* a-InGaZnO$_4$ (cooling rate 3 K/ps), O atom (neighbours Ga at 2.01 Å (which has 5 O), In at 2.06 Å (5 O), Zn at 2.10 Å (4 O), In at 2.19 Å (6 O); 3.85 Å from the defect) at interstitial H (charge -1; as H on metal; nearest metals In at 1.8 Å, Ga at 2.1 Å, Ga at 2.6 Å, Ga at 2.8 Å and Ga at 2.8 Å): HSE06 ΔSCF on r2SCAN geometries (remark: not checked against measurements; a learned potential made the glass; usually not the lowest form at this charge; includes a lasting rearrangement of the glass; without the cell's charged background, about 0.2 eV higher per unit of positive charge) O 1s binding energy relative to the average for oxygen in the defect-free film -0.06 eV